## grain-boundary diffusion of Mo along the (11$\bar{2}$3)[1$\bar{1}$00] symmetric tilt boundary of hcp Ru
DFT-r2SCAN results
remark: this method missed its lab check
ΔE$_{sub}$ of Mo relative to the most stable Mo state there: 0.00 eV
relative energy of the substitutional Mo–vacancy pair on Ru sites, referenced to the most stable Mo state there: 1.64 eV
ΔE of the Mo interstitial or interstitialcy vs. the most stable Mo configuration there: 1.67 eV